DFT results

Q: What does LDA give for the (110) surface of TiPt2Cu (P4/mmm) (4.6 Å film)?
A: The work function is 5.03 eV.

Q: What does PBEsol give for the Ru₃Co₃Ni₂Al₄ (100) surface (P2/m) (d_slab = 6.1 Å)?
A: The work function is 4.88 eV.

Task: estimate the PBEsol result for the (110) surface of Pd3AuZn4 (P4/mmm) (6.1 Å film).
Answer: work function 4.66 eV

Task: estimate the r2SCAN result for the ZrNbNiP (010) surface (P2₁/m) (d_slab = 3.6 Å).
Answer: work function 3.39 eV